First-principles data

When NiAgIn (space group P3m1) (-1% uniaxial strain along [1-100]) is calculated with CHGNet 0.3.0 (machine-learned potential), the E_strain is -0.153 meV per atom and the uniaxial stress (tension positive) is 0.139 GPa.
When a two-dimensional (2D) nanosheet of GeSSe (uniaxial strain of +1.2% in the sheet plane, transverse to the shortest primitive vector) is calculated with LDA, the E_strain is -0.075 meV per atom and the in-plane uniaxial stress (+ tensile, − compressive) is 0.574 N/m.
We ran PBE on tetragonal MoWO6 (space group P4mm, #99) (biaxial ε∥ = -1%, (001) plane) and found that its E_strain is 3.394 meV per atom and its mean biaxial stress (tension positive) is -3.615 GPa.
When KInClBr (space group P4mm) (-1% biaxial strain in the (100) plane) is calculated with PBE, the E_strain is 0.940 meV per atom and the mean biaxial stress (tension positive) is -0.518 GPa.
When Ga2O3 (space group R-3) (+1.2% uniaxial strain along [0001]) is calculated with PBE (remark: doubtful: it includes the strain energy of another functional's geometry), the E_strain is -1.748 meV per atom.
We ran PET-OMat-S (machine-learned potential) on trigonal ZnCdO2 (space group P3m1, #156) ([0001] axis strained uniaxially by -0.75%) and found that its E_strain is 0.295 meV per atom and its uniaxial stress (tension positive) is -0.828 GPa.
When tetragonal Zr2SrBaO6 (space group P4/mmm, #123) (+1.6% strain along the [100] axis, no transverse cell relaxation) is calculated with MACE-MPA-0 (machine-learned potential), the E_strain is 3.403 meV per atom and the uniaxial stress (tension positive) is 4.386 GPa.
When rhombohedral RuBiO3 (space group R3c, #161) ([0001] axis strained uniaxially by -3%) is calculated with MACE-MPA-0 (machine-learned potential), the E_strain is 2.536 meV per atom and the uniaxial stress (tension positive) is -2.090 GPa.